Simulation summary

tetragonal lanthanum platinum silicide LaPt2Si2 in I4/mmm by r²SCAN => net magnetic moment μ 0.0 μ_B/atom
tetragonal FeRh3Al4 intermetallic in P4/mmm by r²SCAN (remark: the magnetic order is undecided) => net magnetic moment μ 0.1 μ_B/atom
orthorhombic lithium niobium oxide LiNb2O5 in Cmcm by r²SCAN => net magnetic moment μ 0.0 μ_B/atom
Ti2SnO6 in P-31m by r²SCAN+U+rVV10 => net magnetic moment μ 0.0 μ_B/atom